Simulation summary

amorphous SiO2 with 4.1 OH per nm², C atom (in C11H24N3Zr; bonded to 3 H and N; C-N 1.47 Å; one of 4 alike) of reacted ZrCp(NMe2)3 (turned into C11H24N3Zr (with H from the slab, on O)), coverage 0.69 per nm² by HSE06 ΔSCF on r²SCAN+rVV10 geometries (remark: not checked against measurements; one small patch, and a learned potential made the glass; the surface is metastable, as it has a lower form; other products may be lower) => shift in C 1s binding energy from that of C bonded to 3 H and N in tris(dimethylamido)cyclopentadienylzirconium vapour -0.08 eV